First-principles data

Formula, Symmetry, Method, Remark, net spin moment [Bohr magnetons per atom]
Cs3PtAu2, "P6_3/mmc, No. 194", GGA-PBEsol, -, 0.00
Li15Cu8Sn6, "P-3, No. 147", r2SCAN meta-GGA, -, 0.00
CsCu6P2, "P4/mmm, No. 123", r2SCAN+rVV10, -, 0.00
Cs2LuBrF4, "P4/mmm, No. 123", r2SCAN+rVV10, -, 0.00
KAgCl2, "R-3m, No. 166", r2SCAN meta-GGA, -, 0.00
Rb2ThO3, "C2/m, No. 12", HSE06 hybrid DFT, -, 0.00
Zr2Si3, Pmmn, r2SCAN meta-GGA, -, 0.00
CuS2, R-3m, r2SCAN meta-GGA, -, 0.00
ReBO4, I41/amd, r2SCAN meta-GGA, -, 0.00
CaCd2I4Br2, Pmmn, r2SCAN+rVV10, -, 0.00
BaNbO2N, "Pmc2_1, No. 26", HSE06 hybrid DFT, -, 0.00
BaCuSi2As3, "P-62m, No. 189", r2SCAN meta-GGA, -, 0.00
CuZnSeBr, Pmmn, HSE06+D3, -, 0.00
Tl2PoBr6, "Fm-3m, No. 225", r2SCAN+rVV10, -, 0.00
Na5Sn2, "R-3m, No. 166", r2SCAN meta-GGA, -, 0.00
TlSbS2, "C2/c, No. 15", r2SCAN+rVV10, -, 0.00
PtTe, "R-3m, No. 166", optB86b-vdW, -, 0.00
BeS, P42/mnm, HSE06 hybrid DFT, -, 0.00
GaMoO4, "C2/m, No. 12", r2SCAN+rVV10, -, 0.00
RbF2, "I4/mmm, No. 139", HSE06 hybrid DFT, -, 0.00
BaOsN, P4/mmm, r2SCAN+D3, the magnetic order is undecided, 0.00
Cs2CdO2, "I4/mmm, No. 139", r2SCAN+rVV10, -, 0.00
BaZrN2, "P4/nmm, No. 129", r2SCAN+rVV10, -, 0.00
Sr14Sn3As12, R3, r2SCAN+rVV10, -, 0.00